First-principles data

Cr<sub>3</sub>Pd<sub>7</sub> in C2/m, monoclinic was studied in PBEsol (remark: not the ground state; without LO-TO splitting), where its top zone-centre optical mode equals 237 cm^-1. CaMnAsH in P4/nmm was studied in PBEsol (remark: without LO-TO splitting), where its top zone-centre optical mode equals 1025 cm^-1. BaCaPt<sub>2</sub>Ga<sub>2</sub> in P-3m1, trigonal was studied in SevenNet-l3i5 (machine-learned potential) (remark: without LO-TO splitting), where its top zone-centre optical mode equals 177 cm^-1. Sr<sub>2</sub>LaF<sub>8</sub> in Immm, orthorhombic was studied in PET-MAD-S 1.6 (machine-learned potential) (remark: without LO-TO splitting), where its top zone-centre optical mode equals 414 cm^-1. ScAuZnAl in F-43m, cubic was studied in PBEsol (remark: without LO-TO splitting), where its top zone-centre optical mode equals 240 cm^-1. Ni<sub>5</sub>Ge in Cmme, orthorhombic was studied in MACE-MPA-0 (machine-learned potential) (remark: without LO-TO splitting), where its top zone-centre optical mode equals 272 cm^-1. Ca3IrSn3 in C2/m was studied in PET-MAD-S 1.6 (machine-learned potential) (remark: without LO-TO splitting), where its top zone-centre optical mode equals 203 cm^-1. Within PET-OMat-S (machine-learned potential), Pt<sub>2</sub>ZnGa<sub>2</sub> in P4/mbm, tetragonal (remark: without LO-TO splitting) is found to have a top zone-centre optical mode of 220 cm^-1. Ag<sub>2</sub>Cu<sub>3</sub>F<sub>8</sub> in C2/m, monoclinic was studied in PBEsol (remark: without LO-TO splitting), where its top zone-centre optical mode equals 473 cm^-1. Within PET-OMat-S (machine-learned potential), Ti<sub>4</sub>MoCo<sub>3</sub> in P4/mmm, tetragonal (remark: without LO-TO splitting) is found to have a top zone-centre optical mode of 314 cm^-1. Within PET-MAD-S 1.6 (machine-learned potential), BaAuSbSe<sub>3</sub> in P2<sub>1</sub>/m, monoclinic (remark: without LO-TO splitting) is found to have a top zone-centre optical mode of 206 cm^-1. SrMgAu<sub>2</sub>Ga<sub>2</sub> in P-3m1, trigonal was studied in PET-OMat-S (machine-learned potential) (remark: without LO-TO splitting), where its top zone-centre optical mode equals 202 cm^-1.